First-principles data

Compound  Case  Functional  Remark  Result
otherwise Cl-passivated Si(001)-(2 × 1) surface  reaction P(SiH3)3(g) → P(SiH3)2* + SiH3* (dissociative adsorption) at the two atoms of one dimer (bare Si and bare Si), simulation cell of area 2.36 nm²  HSE06-D3(BJ)//r2SCAN+rVV10  its k-points omit Γ, so the gap may be too wide  theoretical initial band gap Eg of the thin slab with its surface states 1.56 eV; highest occupied level of the slab relative to the vacuum level before the reaction -6.31 eV; lowest unoccupied orbital energy of the unreacted slab on the vacuum scale -4.75 eV; theoretical transition-state bandgap of the thin slab with surface states included 1.72 eV; theoretical band gap of the thin slab with adsorbed products (surface states included) 2.27 eV
Ge(100)(2×1) with two H atoms per dimer (one on each Ge)  etch step (*Ge)2GeCl2 → the surface without it + GeCl2(g) (GeCl2 leaving; once the site has reacted with 1 HCl), in-plane cell area of 1.28 nm²  r2SCAN+rVV10  its k-points omit Γ, so the gap may be too wide  theoretical energy gap Eg of the thin slab with its surface states prior to the reaction 1.48 eV; theoretical thin-slab band gap including surface states after the reaction step and removal of any gaseous product 0.46 eV
β-Si3N4(0001) surface with 6.0 NH2/nm² and 6.0 NH/nm²  reaction N-H* + Si3H8 → N-SiH2(SiH3)* + SiH4 (first ligand exchange), simulation cell of area 1.50 nm²  HSE06-D3(BJ)//r2SCAN+rVV10  the saddle covers only part of the step  theoretical transition-state bandgap of the thin slab with surface states included 3.94 eV
bare α-Al2O3(0001)  reaction Zr(NMe2)4 → Zr(NMe2)3* + NMe2* (dissociative adsorption), simulation cell of area 1.37 nm²  HSE06-D3(BJ)//r2SCAN+rVV10  -  theoretical initial band gap Eg of the thin slab with its surface states 6.16 eV; highest occupied level of the slab relative to the vacuum level before the reaction -7.43 eV; lowest unoccupied orbital energy of the unreacted slab on the vacuum scale -1.27 eV
otherwise H-terminated 4H-SiC(11-20)  reaction SiH2Cl* + H* → SiH2* + HCl(g) (elimination from an adsorbed fragment; the group's Cl leaves with the other site's H) at two bonded surface atoms (Si-SiH2Cl and C-H), simulation cell of area 1.07 nm²  HSE06-D3(BJ)//r2SCAN+rVV10  its k-points omit Γ, so the gap may be too wide; the reference surface relaxed to a lower form  theoretical initial band gap Eg of the thin slab with its surface states 4.52 eV; highest occupied level of the slab relative to the vacuum level before the reaction -6.35 eV; lowest unoccupied orbital energy of the unreacted slab on the vacuum scale -1.83 eV; theoretical transition-state bandgap of the thin slab with surface states included 4.09 eV; theoretical thin-slab band gap including surface states after the reaction and removal of any gaseous product 3.99 eV; E_HOMO (slab, vs. vacuum, after reaction, any gas product removed) -5.66 eV
otherwise clean AlN(11-20)  reaction H2O(g) + Cl* → OH* + HCl(g) (exchange with a surface group; the molecule's H atom bonds to the surface group's Cl atom, and the rest of the molecule stays on the surface) at a surface Al atom, a neighbouring N bears H, 1.07 nm² cell  HSE06-D3(BJ)//r2SCAN+rVV10  its k-points omit Γ, so the gap may be too wide  theoretical initial band gap Eg of the thin slab with its surface states 4.35 eV; highest occupied level of the slab relative to the vacuum level before the reaction -6.75 eV; lowest unoccupied orbital energy of the unreacted slab on the vacuum scale -2.40 eV; theoretical thin-slab band gap including surface states after the reaction and removal of any gaseous product 4.33 eV; E_HOMO (slab, vs. vacuum, after reaction, any gas product removed) -6.59 eV; slab LUMO energy relative to vacuum after the reaction step (any gaseous product removed) -2.25 eV
Si0.5Ge0.5(100)-(2×1), with one F on each dimer atom  etch step (*GeF)(*Si)2SiF + F2(g) → (*GeF)(*Si)SiF2 + *SiF (F2 breaking the Si-Si back bond), at the Si that starts bonded to F at 1.59, Si at 2.35, Si at 2.35 and Ge at 2.47 Å, whose 2.35 Å bond breaks, 1.22 nm² cell  HSE06-D3(BJ)//r2SCAN+rVV10  its k-points omit Γ, so the gap may be too wide; one random arrangement of the alloy  theoretical energy gap Eg of the thin slab with its surface states prior to the reaction 1.82 eV; highest occupied level of the slab relative to the vacuum level before reaction -7.38 eV; slab conduction band minimum (CBM) including surface states, relative to vacuum, before reaction -5.56 eV; theoretical thin-slab band gap including surface states after the reaction step and removal of any gaseous product 2.04 eV; highest occupied eigenvalue of the reacted slab, referenced to the vacuum level, with no gas-phase products present -7.40 eV; lowest unoccupied energy level of the slab relative to vacuum after the reaction step and removal of any gaseous product -5.36 eV
−3.0% biaxially strained Si(001)-2×1 with H termination  neutral Ga atom on Si's site, simulation cell of area 2.22 nm²  HSE06-D3(BJ)//r2SCAN+rVV10  its electronic state is in doubt; its k-points omit Γ, so the gap may be too wide  theoretical gap of the thin slab with its surface states (with Ga in the fourth atomic layer (between the dimer rows)) 0.23 eV; highest occupied level of the slab (with Ga in the fourth atomic layer (between the dimer rows), relative to vacuum) -5.06 eV; lowest unoccupied level of the slab (with Ga in the fourth atomic layer (between the dimer rows), relative to vacuum) -4.84 eV; theoretical gap of the thin slab with its surface states (with Ga in the fourth atomic layer (under a dimer row)) 0.24 eV; highest occupied level of the slab (with Ga in the fourth atomic layer (under a dimer row), relative to vacuum) -5.07 eV; lowest unoccupied level of the slab (with Ga in the fourth atomic layer (under a dimer row), relative to vacuum) -4.83 eV
fluorinated rutile GeO2(110), with 5.6 terminal F and 5.6 bridging F per nm²  etch step *GeF + HCl(g) → *GeF-Cl + H (on 1 O) (HCl splitting its H-Cl bond), 1.07 nm² cell  r2SCAN+rVV10  sensitive to the slab's thickness  theoretical energy gap Eg of the thin slab with its surface states prior to the reaction 2.75 eV
clean AlN(0001) (2×2) Al-adatom surface  neutral Sb atom on N's site, simulation cell of area 1.00 nm²  HSE06-D3(BJ)//r2SCAN+rVV10  includes a rearrangement of the surface; its k-points omit Γ, so the gap may be too wide  theoretical gap of the thin slab with its surface states with Sb in the second atomic layer 1.72 eV; energy of the highest occupied slab level, Sb in the second atomic layer, vacuum-referenced -4.97 eV; slab LUMO energy with Sb in the second atomic layer, vacuum-referenced -3.25 eV; theoretical gap of the thin slab with its surface states (with Sb in the fourth atomic layer) 1.62 eV; highest occupied level of the slab (with Sb in the fourth atomic layer, relative to vacuum) -4.52 eV; lowest unoccupied level of the slab (with Sb in the fourth atomic layer, relative to vacuum) -2.90 eV
α-cristobalite SiO2(101) with 4.9 OCH3 per nm²  etch step (*O)3Si(OCH3) + HF(g) → (*O)2SiF(OCH3) + *OH (HF breaking the Si-O back bond), 1.63 nm² cell  HSE06-D3(BJ)//r2SCAN+rVV10  -  theoretical energy gap Eg of the thin slab with its surface states prior to the reaction 6.95 eV; highest occupied level of the slab relative to the vacuum level before reaction -7.59 eV; slab conduction band minimum (CBM) including surface states, relative to vacuum, before reaction -0.64 eV; theoretical transition-state bandgap of the thin slab with surface states 6.90 eV